First-principles data

Task: estimate the PBEsol result for potassium phosphide (#194) (remark: doubtful).
Answer: basal-plane linear expansion coefficient α_⊥ at room temperature 36.89 ×10⁻⁶ K⁻¹

Task: estimate the PBEsol result for hcp lithium (remark: doubtful: the k-mesh, or the interpolation on it, may be too coarse).
Answer: basal-plane linear expansion coefficient α_⊥ at room temperature 28.37 ×10⁻⁶ K⁻¹ and c-axis coefficient of thermal expansion (CTE) at room temperature 49.43 ×10⁻⁶ K⁻¹
Measurements on Li (Im-3m) find a linear thermal expansion coefficient of 46.37 10⁻⁶/K (298 K). Measurements on Li (bcc, Im-3m) find a linear thermal expansion coefficient of 45 10⁻⁶/K (295 K).

Q: What does PBEsol give for barium beryllium nitride (BaBe2N2) (#140) (remark: doubtful: two programs disagree under PBEsol)?
A: The basal-plane linear expansion coefficient α_⊥ at room temperature is -0.794 ×10⁻⁶ K⁻¹.